Simulation summary

| formula | symmetry | case | method | remark | result |
|---|---|---|---|---|---|
| monoclinic HfO2 | P21/c | Si on Hf's site next to interstitial N, charge -1, at a 4-fold site of O, C1 symmetry, local vibrational mode: the 2nd highest of 4 | HSE06 at r²SCAN's lattice | its lab check passed, but had no case like this | harmonic vibrational frequency 917 cm-1 |
| α-cristobalite SiO2(101) at a coverage of 4.9 NH2 nm⁻² | - | loss peak (mostly the antisymmetric N-H stretch of weakly hydrogen-bonded NH2 bonded to Si; the lower in wavenumber of 2 such) in the infrared difference spectrum (after less before, reacting groups only, field normal to the surface, 20 cm-1 line width) of the step N-H* + HfCl4 → N-HfCl3* + HCl, cell area 1.6 nm² | r²SCAN+rVV10 | such values missed their lab check in r2SCAN+rVV10; one of several forms of this termination; the product may have lower forms | harmonic frequency 3575 cm-1 |
| α-Al2O3(0001) (hydroxylated, bridging OH: 15.3 nm⁻²) | - | band of the O-H stretch of hydrogen-bonded OH bonded to two Al (the higher in wavenumber of 2 such; one mode per cell) at the reacting site after the step O-H* + MoCl5 → O-MoCl4* + HCl, cell area 1.4 nm² | r²SCAN+rVV10 | such values missed their lab check in r2SCAN+rVV10; the product may have lower forms | harmonic frequency 3639 cm-1; harmonic frequency with H replaced by D 2651 cm-1 |
| (2×1) reconstruction of clean Si(001) | - | band of the wag of H bonded to Ge and Si (mixed with the torsion of GeH2 bonded to Ge; one mode per cell) at the reacting site after the step Ge2H6(g) → Ge2H5* + H* (at neighbouring atoms of two dimers in one row (bare Si and bare Si)), cell area 2.4 nm² | r²SCAN+rVV10 | the product may have lower forms | harmonic frequency 753 cm-1; harmonic frequency with H replaced by D 534 cm-1 |
| GaN(0001) surface with 75% of the surface Ga sites terminated by NH2 and 25% by NH3 | - | band of the torsion of NH3 bonded to Ga (one mode per cell), cell area 1.0 nm² | rev-vdW-DF2 | the slab has an unscreened polarization field | harmonic frequency 577 cm-1 |
| gaseous PtCl(CO)⁺ | - | singlet, cation of: carbonylchloroplatinum | ωB97X-D3(BJ) | - | harmonic vibrational frequency of mode 1 of 6 (ascending order) 98 cm-1; harmonic vibrational frequency of mode 2 of 6 (ascending order) 407 cm-1; harmonic vibrational frequency of mode 3 of 6 (ascending order) 416 cm-1; harmonic vibrational frequency of mode 4 of 6 (ascending order) 458 cm-1; harmonic vibrational frequency of mode 5 of 6 (ascending order) 500 cm-1; harmonic vibrational frequency of mode 6 of 6 (ascending order) 2322 cm-1 |
| (NH2 + H)/AlN(10-10) at full coverage (one NH2 atop each surface Al, one H atop each surface N) | - | band of the symmetric N-H stretch of weakly hydrogen-bonded NH2 bonded to Al (3 modes per cell) at the reacting site before the step N-H* + Hf(NEtMe)4 → N-Hf(NEtMe)3* + HNEtMe, cell area 0.9 nm² | PBEsol | - | intensity-weighted band centre (harmonic) 3309 cm-1 |
| gaseous InFCl2 | - | name: dichlorofluoroindium | ωB97X-D3(BJ) | - | harmonic vibrational frequency of mode 1 of 6 (ascending order) 88 cm-1; harmonic vibrational frequency of mode 2 of 6 (ascending order) 119 cm-1; harmonic vibrational frequency of mode 3 of 6 (ascending order) 121 cm-1; harmonic vibrational frequency of mode 4 of 6 (ascending order) 381 cm-1; harmonic vibrational frequency of mode 5 of 6 (ascending order) 423 cm-1; harmonic vibrational frequency of mode 6 of 6 (ascending order) 622 cm-1 |
| monoclinic Ga2O3 | - | H interstitial, charge +1, Cs symmetry, local vibrational mode: the 3rd highest of 3, a bend or wag of H across its bond to O | r2SCAN | - | harmonic vibrational frequency 1367 cm-1; harmonic frequency with the defect's H replaced by D 987 cm-1; ω_harm (¹⁶O→¹⁸O, one O at 1.06 Å from defect H) 1366 cm-1 |
| h-BN | P63/mmc | H interstitial, at the measured lattice, charge +1, C3v symmetry, local vibrational mode: the only one, mainly a stretch of N-H | PBEsol | - | harmonic vibrational frequency 3001 cm-1 |
| zinc-blende GaAs | F-43m | N on As's site next to interstitial H, charge +1, C3v symmetry, local vibrational mode: the 3rd highest of 4, 2-fold degenerate | RPBE at r²SCAN's lattice | - | harmonic vibrational frequency (64-site supercell, single k-point) 426 cm-1 |
| gaseous MoH2⁻ | - | sextet, anion of: molybdenum dihydride | ωB97X-D3(BJ) | - | harmonic vibrational frequency of mode 1 of 4 (ascending order) 241 cm-1; harmonic vibrational frequency of mode 2 of 4 (ascending order) 242 cm-1; harmonic vibrational frequency of mode 3 of 4 (ascending order) 1200 cm-1; harmonic vibrational frequency of mode 4 of 4 (ascending order) 1427 cm-1 |
| gaseous Ta(OH) | - | name: hydroxotantalum | ωB97X-D3(BJ) | - | harmonic vibrational frequency of mode 1 of 3 (ascending order) 112 cm-1; harmonic vibrational frequency of mode 2 of 3 (ascending order) 777 cm-1; harmonic vibrational frequency of mode 3 of 3 (ascending order) 4000 cm-1 |
| gaseous TeHF⁺ | - | doublet, cation of: fluorohydridotellurium | ωB97X-D3(BJ) | - | harmonic vibrational frequency of mode 1 of 3 (ascending order) 725 cm-1; harmonic vibrational frequency of mode 2 of 3 (ascending order) 754 cm-1; harmonic vibrational frequency of mode 3 of 3 (ascending order) 2172 cm-1 |
| 2H-WSe2 | P63/mmc | H–H defect pair (H_i–H_i), 2H polytype, at the measured lattice, charge 0, Ci but nearly C2h symmetry, local vibrational mode: the 3rd highest of 5, mainly a rattling of the whole H2 molecule | HSE06 | - | harmonic vibrational frequency 627 cm-1 |
| wurtzite ZnO | P63mc | Cu–H defect pair (Cu_Zn–H_i), charge 0, Cs symmetry, local vibrational mode: the 3rd highest of 4, a bend or wag of H across its bond to O | HSE06 at r²SCAN's lattice | - | harmonic vibrational frequency 779 cm-1 |